Computed values

cubic Na3AuIn2 (Fd-3m) was studied in r2SCAN meta-GGA, where its mean Bader charge on sodium atoms equals 0.75 e, its mean Bader charge on gold atoms equals -1.21 e and its mean Bader charge on indium atoms equals -0.51 e.

tetragonal La2MgO4 (I4/mmm) was studied in r2SCAN meta-GGA, where its mean Bader charge on lanthanum atoms equals 2.09 e, its mean Bader charge on magnesium atoms equals 1.74 e and its mean Bader charge on oxygen atoms equals -1.48 e.

Within r2SCAN+rVV10, tetragonal SrPb3Se4 (I4/mmm) is found to have a mean Bader charge on strontium atoms of 1.50 e, a mean Bader charge on lead atoms of 0.94 e and a mean Bader charge on selenium atoms of -1.08 e.

Within r2SCAN meta-GGA, orthorhombic HoZn3 (Pnma) is found to have a mean Bader charge on holmium atoms of 1.51 e and a mean Bader charge on zinc atoms of -0.50 e.

Within r2SCAN meta-GGA, trigonal PtAgAu (P3m1) is found to have a mean Bader charge on platinum atoms of -0.17 e, a mean Bader charge on silver atoms of 0.21 e and a mean Bader charge on gold atoms of -0.04 e.

monoclinic SmTiO3Cl (C2/m) was studied in r2SCAN meta-GGA, where its mean Bader charge on samarium atoms equals 2.21 e, its mean Bader charge on titanium atoms equals 2.34 e, its mean Bader charge on oxygen atoms equals -1.26 e and its mean Bader charge on chlorine atoms equals -0.78 e.

Within r2SCAN+rVV10, triclinic C22H18CuEr2N2O18 (P-1) is found to have a mean Bader charge on nitrogen atoms of -1.33 e, a mean Bader charge on hydrogen atoms of 0.22 e, a mean Bader charge on erbium atoms of 2.30 e, a mean Bader charge on copper atoms of 1.21 e, a mean Bader charge on carbon atoms of 0.72 e and a mean Bader charge on oxygen atoms of -1.27 e.

Within r2SCAN meta-GGA, tetragonal Ti5NbBi2 (P-4m2) is found to have a mean Bader charge on titanium atoms of 0.68 e, a mean Bader charge on niobium atoms of -0.40 e and a mean Bader charge on bismuth atoms of -1.49 e.

Ti2NiPt2CuAl2 (P-4m2) was studied in r2SCAN meta-GGA, where its mean Bader charge on titanium atoms equals 1.51 e, its mean Bader charge on nickel atoms equals -0.73 e, its mean Bader charge on platinum atoms equals -2.65 e, its mean Bader charge on copper atoms equals -0.57 e and its mean Bader charge on aluminum atoms equals 1.78 e.

Within r2SCAN meta-GGA, hexagonal LuAuIn (P-62m) is found to have a mean Bader charge on lutetium atoms of 1.69 e, a mean Bader charge on gold atoms of -1.71 e and a mean Bader charge on indium atoms of 0.02 e.

Within r2SCAN meta-GGA, monoclinic Mg3AgBi (P21/m) is found to have a mean Bader charge on magnesium atoms of 1.42 e, a mean Bader charge on silver atoms of -1.94 e and a mean Bader charge on bismuth atoms of -2.33 e.

1T-Li2MnO2 was studied in r2SCAN+U, where its mean Bader charge on lithium atoms equals 0.87 e, its mean Bader charge on manganese atoms equals 1.44 e and its mean Bader charge on oxygen atoms equals -1.59 e.